{"formula": "Zn2OS(110) surface", "sg": "#122", "case": "5.2 Å thin film", "xc": "PBEsol", "theoretical band gap [eV]": 1.97, "observed": "ZnO0.5S0.5 (alloy): band gap = 2.6 eV (film)"}
{"formula": "RuZnO4", "sg": "P2/c", "case": "(001) surface, 5.0 Å film", "xc": "SevenNet-0 (machine-learned potential)", "surface energy [J/m2]": 0.55}
{"formula": "Ra2CaBi2", "sg": "#9", "xc": "HSE06", "theoretical widest gap near the Fermi level [eV]": 1.003, "theoretical gap between filled and empty levels [eV]": 1.003}
{"formula": "SrMg3Cu", "sg": "P21/m", "xc": "HSE06", "density of states within about 0.4 eV of the Fermi level [states/eV per atom]": 0.462}
{"formula": "Ta6RhNi", "sg": "#200", "xc": "WC", "density of states within about 0.4 eV of the Fermi level [states/eV per atom]": 0.774}
{"formula": "TiVO4(010) surface", "sg": "#11", "case": "5.5 Å thin film", "xc": "HSE06", "largest spin moment on one atom [μB]": 0.827}
{"formula": "Nb2CSSe", "case": "neutral Se vacancy in a sheet, 35-atom cell", "xc": "r2SCAN+rVV10+SOC", "remark": "doubtful", "work function [eV]": 5.22}
{"formula": "SrAg2Te2(100) surface", "sg": "#139", "case": "4.2 Å thin film", "xc": "r2SCAN", "theoretical smallest direct gap [eV]": 0.634}
{"formula": "Ge2SnF8", "sg": "#12", "case": "2D sheet, thickness 1 layer", "xc": "HSE06", "theoretical band gap [eV]": 4.90}
{"formula": "Lu4Hf3O12", "sg": "#2", "case": "Se substitutional on O (site 6 of 6), site fraction 1/24", "xc": "r2SCAN0", "theoretical widest gap near the Fermi level [eV]": 5.593, "theoretical gap between filled and empty levels [eV]": 5.593}
{"formula": "BaZnCO3F2", "sg": "#176", "case": "B substitutional on C, 25% B-doped", "xc": "evGW@r2SCAN", "theoretical widest gap near the Fermi level [eV]": 4.874, "theoretical gap between filled and empty levels [eV]": 2.598}
{"formula": "Y3NiGa3Si2", "sg": "P-62m", "case": "(10-10) surface, 17.6 Å film", "xc": "HSEsol", "remark": "doubtful: it includes the strain energy of another functional's geometry", "surface energy [J/m2]": 1.21}